First-principles data

With r2SCAN+rVV10, we obtain for a 5-layer stack of WS2 in AbA CaC BcB AbA BaB stacking (sites labeled bottom to top, uppercase for anions and lowercase for cations) (remark: not checked against measurements) a change in average atomic-site electrostatic potential from layer 1 to layer 2 (numbered from the bottom up) of 61.0 mV, a net electron transfer from layer 1 to the overlying layer 2 of -1.72 ×10¹² cm⁻², a change in average atomic-site electrostatic potential from layer 2 to layer 3 (numbered from the bottom up) of 55.6 mV, a net electron transfer from layer 2 to the overlying layer 3 of -1.70 ×10¹² cm⁻², a change in average atomic-site electrostatic potential from layer 3 to layer 4 (numbered from the bottom up) of 54.5 mV and a net electron transfer from layer 3 to the overlying layer 4 of -1.68 ×10¹² cm⁻².
Calculations on missing O atom with H added, near the boundary of amorphous SiO$_2$ on amorphous InGaZnO$_4$ (model 2) (z = 6.6 Å into amorphous InGaZnO$_4$, with z = 0 at interface 1) with HSE06 (remark: one site in one model; the passivant doesn't stay bonded at the defect; includes a wider rearrangement of the stack; its depth differs with its charge; not checked against measurements) yield a binding energy of H relative to a free H atom (positive if bound), Fermi level at the CBM of amorphous InGaZnO$_4$ of 3.74 eV.
Calculations on the reaction Ru(acac)2(CO)2 → Ru(acac)2(CO)* + CO (Ru(acac)2(CO)2 = bis(acetylacetonato)dicarbonylruthenium) at a full inhibitor layer of acetic acid (bound by AcOH + OH* → C2H3O2* + H2O; 3.4 per nm²), less one molecule per cell, on amorphous SiO2 with 4.1 OH per nm² (1.45 nm² cell) with r2SCAN+rVV10 (remark: not checked against measurements; one patch of a glass that a learned potential made; the slab has a lower form) yield an energy of the transition state with respect to the separated reactants of 1.19 eV, a reaction barrier from the adsorbed state of 2.18 eV, an inhibitor-induced shift in transition-state energy (inhibited minus uninhibited surface, each at its best site) of 0.38 eV, an E(adsorbed products) − E(separated reactants) of 0.60 eV and a reaction energy from the separated reactants to the separated products of 0.84 eV.
Calculations on Hf$_{0.5}$Zr$_{0.5}$O$_2$ in the monoclinic P21/c phase with cation-site fractions of 6.25% Y and 3.12% Ge and a compensating O-site vacancy fraction of 1.56% (zero stress, one Zr$_{15}$Hf$_{14}$Y$_2$GeO$_{63}$ special quasirandom structure (SQS)) with r2SCAN+rVV10 yield a CN_eff(Y) of 6.6, a mean Y bond length of 2.255 angstrom, a CN_eff(Hf) of 6.6, a mean Hf bond length of 2.123 angstrom, a CN_eff(Zr) of 6.6 and a mean Zr bond length of 2.138 angstrom.
Calculations on CHNH$_2$* → NH$_2$* + CH* on Co/Si-terminated CoSi(100) with RPBE//rev-vdW-DF2 yield an activation barrier relative to the adsorbed reactant of 1.43 eV.
With r²SCAN, we obtain for H_i near the a-Al$_2$O$_3$/a-InGa$_3$Zn$_2$O$_8$ interface (z = 1.9 Å into a-Al$_2$O$_3$ (z = 0 at interface 1), nearest bonded atoms 1 O at q = +1 and 1 Ga at q = -1, ε$_F$ = ε$_{VBM}$ of a-InGa$_3$Zn$_2$O$_8$, μ set by molecular H$_2$) (remark: one site in one model; its depth differs with its charge; not checked against measurements) an E^f (q = -1) of 3.17 eV.
Calculations on the unimolecular decomposition of AlBrI$_2$(g) to AlBrI(g) and I(g) with CCSD(T)//ωB97X-D3(BJ) (remark: not checked against measurements) yield a BDE(0 K) of 3.34 eV.
With r²SCAN, we obtain for iridium (Ir) [Fm$\bar{3}$m, #225] (remark: not checked against measurements) an E$_{FP}$(Ir) for a non-interacting vacancy and interstitial of 10.35 eV.
With r2SCAN ΔSCF, we obtain for an O atom (neighbours Ga at 1.75 Å (which has 3 O), Ga at 1.86 Å (4 O); 2.83 Å from the defect) at an O vacancy holding one H (charge +1; as H on metal; the missing O was bonded to 2 Ga and 1 Zn; nearest metals Ga at 1.9 Å, Zn at 1.9 Å, Ga at 2.4 Å, Ga at 3.7 Å and Zn at 3.9 Å) in amorphous In-Ga-Zn oxide (In:Ga:Zn = 1:3:2) (remark: not checked against measurements; a learned potential made the glass; without the cell's charged background, about 0.2 eV higher per unit of positive charge) an O 1s chemical shift in binding energy, referenced to the average of all O sites in the defect-free film of 0.22 eV.
Calculations on an O atom (bonded to 3 In and 1 Ga; 3.09 Å from the defect) at interstitial H (charge +1; as a hydroxyl; nearest metals In at 2.5 Å, In at 2.6 Å, Zn at 2.8 Å, In at 3.1 Å and Ga at 3.3 Å) in amorphous InGaZnO_x (In/Ga/Zn molar ratio 10/1/1) with LAK on r2SCAN geometries (remark: such values missed their lab check; a learned potential made the glass; the sign means little, as η is near 1) yield a C_Q(¹⁷O) of 2.11 MHz.
Calculations on tetragonal WSi2 [I4/mmm] ((100) top surface, current in that plane and perpendicular to [010], single crystal with fully diffuse surfaces) with r2SCAN + a Boltzmann size-effect model (remark: not checked against measurements; its bulk resistivity comes from a calculation that missed its lab check) yield a 295 K resistivity of a square nanowire, 5 nm × 5 nm cross-section of 31.2 μΩ·cm, a 295 K resistivity of a square nanowire, 10 nm × 10 nm cross-section of 21.6 μΩ·cm and a 295 K resistivity of a square nanowire, 20 nm × 20 nm cross-section of 15.9 μΩ·cm.
With HSE06 on r2SCAN geometries, we obtain for an O atom (neighbours Ga at 1.82 Å (which has 4 O), Zn at 1.97 Å (3 O), In at 2.09 Å (5 O); 2.41 Å from the defect) at an O vacancy (charge 0; the missing O was bonded to 1 In, 1 Ga and 1 Zn; nearest metals Zn at 1.7 Å, Ga at 1.7 Å, In at 2.5 Å, Ga at 2.6 Å and In at 2.9 Å) in amorphous InGaZnO4 (remark: such values missed their lab check; a learned potential made the glass; includes a lasting rearrangement of the glass) a C_Q(¹⁷O) of 5.64 MHz and an EFG asymmetry parameter η of 0.35.